Calculations on the reaction O-H* + MoCp2H2 → O-MoH2(C5H5)* + CpH (MoCp2H2 = bis(cyclopentadienyl)dihydridomolybdenum) at a full inhibitor layer of acetylacetone (enol) (bound by Hacac + OH* → C5H7O2* + H2O; 3.6 per nm²), less one molecule per cell, on a-Al2O3 (7.2 OH/nm²) (1.11 nm² surface unit cell, gas-phase pressure of 10 Pa) with transition-state theory on HSE06-D3(BJ)//r2SCAN+rVV10 (remark: not checked against measurements; an unconfirmed saddle; one patch of a glass that a learned potential made; the slab has a lower form; with estimated vibrations) yield an Arrhenius activation energy Ea with the adsorbed state as initial state, T = 250 °C of 2.69 eV, a log10 of the first-order rate constant for reaction of the adsorbed species, in s⁻¹, at 250 °C of -13.7 and a log10 of the reaction probability at 250 °C of -26.5. Calculations on an adlayer of atomic Zn on Cu(111) (0.9 nm² cell) with rev-vdW-DF2 (remark: lies above a mixture of thinner and denser layers in rev-vdW-DF2) yield an eΦ at an adsorbate coverage of 4.4 per nm² of 4.51 eV, an average net Bader charge on each adsorbate at 4.4 nm^-2 of 0.11 e, an eΦ at an adsorbate coverage of 6.7 per nm² of 4.46 eV, an average net Bader charge on each adsorbate at 6.7 nm^-2 of 0.10 e, an eΦ at an adsorbate coverage of 8.9 per nm² of 4.52 eV and an average net Bader charge on each adsorbate at 8.9 nm^-2 of 0.07 e. With r2SCAN+rVV10, we obtain for SH on Se's site in free-standing monolayer 2H-MoSe2 (remark: such values missed their lab check) a (1+/0) defect level above the top of the valence band of 1.03 eV, a (1+/0) defect level below the bottom of the conduction band of 0.54 eV, an ε(+1/0) vs. vacuum of -4.55 eV, a (0/1−) defect level above the top of the valence band of 1.81 eV, a (0/1−) defect level below the bottom of the conduction band of -0.24 eV and an ε(0/-1) vs. vacuum of -3.77 eV. Calculations on W_Ge in rhombohedral germanium monotelluride with r2SCAN+rVV10 (remark: this charge state isn't settled) yield a shortest W–Te bond length, q = +1 of 2.79 Å, a Δr(W) from the lattice site, q = +1 of 0.29 Å, a shortest W–Ge bond length, q = -2 of 2.64 Å and a Δr(W) from the lattice site, q = -2 of 0.69 Å. Calculations on moly disilicide (space group I4/mmm) with RPBE + defect scattering theory (remark: not checked against measurements; this defect holds the excess only below a site fraction of about 4e-07 at 400 °C; only the initial slope, as a whole at.% may add far less; may not be converged with the cell's size) yield a residual resistivity per at.% excess Mo in the dilute limit, with Si vacancies as the compensating defect of 579 micro-ohm cm. Calculations on Al3Ta-on-Al3Ta(110) thermal ALD (Al-terminated starting surface, TaCl5 pulse then Al(CH3)3 pulse) (doses: 10 Pa for 2 s then 100 Pa for 10 s, with 5 s purges) with a mean-field microkinetic model on r2SCAN+rVV10//rev-vdW-DF2 (worse than guessing on published processes) (remark: this model missed its lab check; saturation is unsure, as dense layers rebuild the surface; no growth of Al3Ta, with solid TaC favoured; that may be false, as this functional puts deposition too far uphill; the amount may depend on the film's assumed reach; the co-reactant alone keeps depositing its own metal; not yet steady; a gap in growth may be false, as a full layer can jam in the model) yield a net growth per cycle of aluminum at a deposition temperature of 300 °C of 0.037 atoms/nm² and a net growth per cycle of tantalum at a deposition temperature of 300 °C of 0.00 atoms/nm². Calculations on N2H4 on Br/Mo(110) at an Br precoverage of 6.2 atoms/nm² (1.12 nm² surface supercell) with RPBE//rev-vdW-DF2 (remark: the same calculation in rev-vdW-DF2 missed its lab check on clean surfaces) yield a chemisorption or physisorption energy (negative if bound) of -0.50 eV and a weakening of adsorption relative to the clean surface (positive if weaker) of 0.41 eV. Calculations on the aqueous cleavage of the Sb-O bond of Sb(OH)2-OSb(OH)2 (a cluster model of the native oxide of a III-V compound of Sb) by H2O2 (keeping its O-O bond) (associative attack at 1 molar etchant, with 3 more water molecules included explicitly) with r2SCAN-D4/SMD//B3LYP-D4 (remark: this method missed its lab check; no saddle was found, so a constrained structure stands in for it) yield a Gibbs energy at 25 °C of the second transition state, where the antimony–oxygen bond breaks, referenced to infinitely separated reactants of 21.5 kJ/mol. Calculations on gaseous TeH(SH)⁻ (doublet, anion of: hydrido(sulfanyl)tellurium) with ωB97X-D3(BJ) yield a center–ligand internuclear distance R(Te–H) of 1.652 Å, a r(Te-S) of 2.932 Å and a H–Te–S valence angle of 87 deg. Calculations on Ti_Mg in magnesia (space group Fm-3m) (defect charge +2, carrier-phonon scattering not included) with HSE06 (partly with r2SCAN force constants) + T-matrix and Boltzmann transport (remark: the same calculation in r2SCAN missed its lab check on dopants that give free carriers; the defect's scattering is probably a little low) yield a κL at room temperature with 1 × 10¹⁷ defects/cm³ of 54.8 W/m-K, a κL at room temperature with 1 × 10¹⁸ defects/cm³ of 54.7 W/m-K, a lattice thermal conductivity κl (300 K, 1e19 defects/cm³) of 53.4 W/m-K, a lattice thermal conductivity at room temperature for a defect concentration of 1 × 10²⁰ cm⁻³ of 44.7 W/m-K and a kL (300 K, defect conc. 1e21 cm⁻³) of 26.5 W/m-K. With r2SCAN+rVV10, we obtain for in-layer Se_int in 2H-WSe2 (free-standing monolayer, εxx = εyy = +2%) (remark: the same atoms are lower as another defect; not checked against measurements) a binding energy of the free neutral atom to the sheet (positive if bound) of -2.26 eV. Calculations on the aqueous half-reaction [RuO4]⁻ + H2O + H⁺ + e⁻ ⇌ [RuO3(OH)(H2O)]⁻ with ωB97M-V/SMD//B3LYP-D4 with 12 explicit outer waters (remark: the method's mean absolute error on like measurements is 0.19 V) yield a standard reduction potential vs. SHE of 1.65 V. Calculations on a free pair of neutral lithium and barium atoms (lowest-energy electronic solution found, vs. two non-interacting atoms) with scalar-relativistic PBE0 (remark: not checked against measurements) yield a V(r = 1.4 Å) of 12.12 eV, a V(r = 1.5 Å) of 8.634 eV, a V(r = 1.6 Å) of 6.200 eV, a V(r = 1.8 Å) of 3.348 eV, a V(r = 2 Å) of 1.972 eV and a V(r = 2.2 Å) of 1.272 eV. Calculations on the gas-phase dissociative electron attachment e⁻ + AlMe2Br → AlMe2⁻ + Br with r2SCAN-D4//ωB97X-D3(BJ) (remark: not checked against measurements) yield a 0 K thermochemical threshold energy of 3.81 eV. With ωB97M-V//ωB97X-D3(BJ), we obtain for gaseous V(NEtMe)3⁺ (rearranged, cation of: tris(ethylmethylamido)vanadium) a spin degeneracy of the electronic ground state of 2. With scalar-relativistic MP2, we obtain for a free pair of neutral silicon and thallium atoms (lowest-energy electronic solution found, head-on encounter, energy as ECM) (remark: not checked against measurements; lacks spin-orbit coupling, which matters here) an apsis of the collision at 1 eV of 1.945 Å, an apsis of the collision at 3 eV of 1.817 Å, an apsis of the collision at 10 eV of 1.596 Å, an apsis of the collision at 30 eV of 1.348 Å and an apsis of the collision at 100 eV of 1.069 Å. Calculations on the gas-phase ion-pair formation e⁻ + c-C4H2F6 → C4H2F5⁺ (SMILES F[C]1CC(F)(F)C1(F)F) + F⁻ + e⁻ (parent molecule: 1,1,2,2,3,3-hexafluorocyclobutane) with r2SCAN-D4//ωB97X-D3(BJ) (remark: not checked against measurements) yield a 0 K thermochemical threshold energy of 10.54 eV. Calculations on Pd2/H-Si(111), with one H on every top Si atom (lowest-energy structure found, surface reactions included) with r2SCAN+rVV10 (remark: this method missed its lab check; it reacts with the surface, and a lower structure may well be missing; this method wrongly makes the bulk metal magnetic) yield an energy per metal atom referenced to the bulk phase of the metal of 0.84 eV. With LAK on r2SCAN geometries, we obtain for the 24 Ga atoms in amorphous InGaZnO4 (defect-free, quenched sample 4) (remark: such values missed their lab check; a learned potential made the glass) a site-averaged absolute value of C_Q for ⁷¹Ga (all Ga sites) of 16.1 MHz, a ⟨abs(C_Q)⟩ of ⁷¹Ga over the 17 sites with 4 Ga–O bonds each of 17.7 MHz and a ⟨abs(C_Q)⟩ of ⁷¹Ga over the 5 sites with 5 Ga–O bonds each of 13.3 MHz. Calculations on the reaction Ni(CH2CHCH)* → Ni* + CH2CHCH* on Al/Ni-terminated NiAl(110) precovered with 6.4 Al(CH3) per nm² (0.94 nm² surface supercell) with optB88-vdW//rev-vdW-DF2 (remark: the same calculation in rev-vdW-DF2 missed its lab check on clean surfaces' barriers; the barrier may be far too high, as the path may not begin at the reactant's lowest pose; the saddle has no imaginary mode on a rigid slab; the barrier may be too low, as DFT didn't follow the whole path) yield a TS energy shift, covered minus clean surface, gas-referenced of 0.78 eV. Calculations on a tetragonal P4mm KNbO3(001) slab between two Ni-terminated NiAl(001) contacts held at the same potential (17 cation planes thick, ending in NbO2, CsCl-type NiAl strained to fit the film, abrupt single-domain model, at the interface that the polarization points away from) with r2SCAN+rVV10 (remark: not checked against measurements) yield a distance between the film's outermost cation plane and the first electrode plane of 2.01 Å, a buckling of the first electrode layer of 0.00 Å, a Bader charge per unit area of the electrode half nearer the interface of 0.96 e/nm², an average Bader charge of the film's outermost O atoms of -1.20 e and a greatest out-of-plane protrusion of the film's O atoms past its interfacial cation layer of 0.09 Å. With RPBE, we obtain for Ru3/Rh(111) (adsorption only, no surface reaction) (remark: the same calculation in r2SCAN+rVV10 missed its lab check; its magnetic state differs between methods) an energy of the heaped or upright form less the flat-lying form of 1.40 eV. With PBE0-D3(BJ)//ωB97X-D3(BJ), we obtain for the gas-phase dissociative electron attachment e⁻ + MoCpH(CO)2 → MoH(CO)2 + Cp⁻ (remark: not checked against measurements; a ground state's spin is unsure) a 0 K thermochemical threshold energy of 2.51 eV. With transition-state theory on rev-vdW-DF2//r2SCAN+rVV10, we obtain for the reaction MoCl5 → MoCl4* + Cl* at a full inhibitor layer of thiophene (bound by thiophene → C4H4S*; 2.7 per nm²) on clean W(110) (1.48 nm² surface unit cell, gas-phase pressure of 10 Pa) (remark: not checked against measurements; from a constrained structure, not a true saddle; the adsorbed precursor is ionized, so this holds only at about one per cell; the product can fall back, so it assumes a further step that takes 1 s; with estimated vibrations) a log10 of the net turnover frequency in s⁻¹ at 250 °C, neglecting competing reactions of -0.1, a log10 of the net turnover frequency in s⁻¹ at 400 °C, neglecting competing reactions of -2.8 and a log10 of the net turnover frequency in s⁻¹ at 550 °C, neglecting competing reactions of -4.8. Calculations on N_i in bixbyite indium sesquioxide (space group Ia-3) (C1 geometry, q = 0) with HSE06 at r2SCAN's lattice yield a length of the defect's N-O bond of 1.333 Å. Calculations on the Vac_Zn-Sn_Zn associate in wurtzite zinc(II) oxide (charge +1, spin 1/2, about C1 symmetry, nucleus: Zn with 4 O at 1.93 to 2.00 Å, 2.0 Å from the atom with the most spin) with PBEsol on HSE06 geometries (remark: the isotropic part lacks core polarization) yield an isotropic part of the zinc-67 hyperfine coupling of -13.9 MHz and a ⁶⁷Zn dipolar hyperfine coupling T (A∥ = a_iso + 2T) of -1.99 MHz. Calculations on a free pair of neutral beryllium and neon atoms (lowest state found, E_int/Vnn, with Vnn the nuclear repulsion energy) with scalar-relativistic r2SCAN (remark: not checked against measurements) yield an interatomic screening function at 0.6 Å separation of 0.0853, an interatomic screening function at 0.7 Å separation of 0.0562, an interatomic screening function at 0.8 Å separation of 0.0366, an interatomic screening function at 0.9 Å separation of 0.0239, an interatomic screening function at 1 Å separation of 0.0159 and an interatomic screening function at 1.1 Å separation of 0.0109. Calculations on CuAl (space group C2/m) (off-stoichiometric, +0.2 at.% Al, cell angle beta = 125 deg) with r2SCAN + transition-state theory with r2SCAN vibrations (remark: this method missed its lab check on diffusion in compounds; leaves out a mechanism that could be faster; a lower path may exist) yield an Ea of the net-transport (non-tracer) diffusivity of Al along b at 300 °C of 1.57 eV, a base-10 logarithm of the net-transport diffusion coefficient of aluminum along [010], as distinct from its tracer value, in cm²/s at 100 °C of -23.6, a base-10 logarithm of the net-transport diffusion coefficient of aluminum along [010], as distinct from its tracer value, in cm²/s at 300 °C of -16.1, a base-10 logarithm of the net-transport diffusion coefficient of aluminum along [010], as distinct from its tracer value, in cm²/s at 400 °C of -14.1, an Arrhenius prefactor for net Al transport diffusivity (not tracer diffusivity) along b of 0.005 cm²/s and a ΔV* for Al diffusion ∥ b (net transport, not tracer) of -0.20 atomic volumes. Calculations on Gd in place of Hf paired with a vacancy of O at the 180° domain wall on (010) in polar orthorhombic (Pca21) HfO2 (with the tetragonal pattern kept and the polar layers in register, charge +1, defect at (0, 0, 0) and (0.25, -0.25, -0.25) of the non-polar parent's cell, 3-fold O site, one defect per 53 Å² of wall, wall moving with oxygen staying in its cation tetrahedron) with r2SCAN on r2SCAN+rVV10 geometries (remark: not checked against measurements) yield an energy barrier for moving the defect-free domain wall over the same wall area of 0.282 eV. Calculations on N bound to a monovacancy in hafnium metal (space group P63/mmc) (vacancy creation plus N insertion beside 5 Hf, NH3 dissociating to supply N and give off H2) with RPBE on rescaled r2SCAN geometries (remark: not checked against measurements; a site further from the vacancy may bind it more) yield a solution energy E_sol excluding zero-point energy of 0.07 eV and a ZPE-corrected solution energy (ZPE from r2SCAN) of -0.35 eV. With transition-state theory on rev-vdW-DF2//r2SCAN+rVV10, we obtain for the etch step H2O2(g) → H2O (near the surface, with no covalent bond to it) + O (on the site's own Ge and its neighbour Si), with the surface's Ge-Si (the named bond) parted (the first reaction of H2O2 near the Ge-Si dimer bond of (*Si)2(*SiH)GeH) on Si0.5Ge0.5(100) 2×1 with a single H bonded to each dimer atom (Si site with initial d(Si–H) = 1.49 Å and d(Si–Ge) = 2.38, 2.39, 2.44 Å, 1.22 nm² supercell) (remark: r2SCAN+rVV10 missed its lab check on barriers; another bond may react more easily; one random arrangement of the alloy) a base-10 logarithm of the forward rate per unoccupied site in s⁻¹, from the gas at 1 Torr, 25 °C of -2.6, a base-10 logarithm of the forward rate per unoccupied site in s⁻¹, from the gas at 1 Torr, 250 °C of -0.4, a base-10 logarithm of the forward rate per unoccupied site in s⁻¹, from the gas at 1 Torr, 600 °C of 0.9, a log10 of the surface reaction rate constant in s⁻¹ at 25 °C, from the adsorbed state of 4.1 and a log10 of the surface reaction rate constant in s⁻¹ at 250 °C, from the adsorbed state of 7.4. Calculations on gaseous ZrBr2 (name: zirconium dibromide) with ωB97M-V//ωB97X-D3(BJ) (remark: not checked against measurements; a ground state's spin is unsure) yield an EA_adiab of 1.64 eV and an E(neutral) − E(anion) at the anion's equilibrium geometry of 1.67 eV.